According to r2SCAN, a Ga atom (bonded to 4 O; 2.77 Å from the defect) at an O vacancy holding one H (charge +1; as H on metal; the missing O was bonded to 1 In, 1 Ga and 1 Zn; nearest metals In at 1.7 Å, Ga at 2.1 Å, Zn at 2.2 Å, Zn at 2.8 Å and Ga at 3.0 Å) in a-InGaZnO₄ cooled at a rate of 3 × 10¹² K/s (remark: such values missed their lab check; a learned potential made the glass) has a quadrupole coupling C_Q of ⁷¹Ga of 29.8 MHz and a field-gradient asymmetry η of 0.73.
At the r2SCAN level, a Ga atom (bonded to 5 O; to 4 O without the defect; 3.97 Å from the defect) at an O vacancy (charge 0; the missing O was bonded to 3 Ga; nearest metals Ga at 1.4 Å, Ga at 1.5 Å, Ga at 2.3 Å, Ga at 3.2 Å and Ga at 3.6 Å) in amorphous Ga2O3 (remark: such values missed their lab check; a learned potential made the glass) shows a quadrupole coupling C_Q of ⁷¹Ga of -20.3 MHz and a field-gradient asymmetry η of 0.52.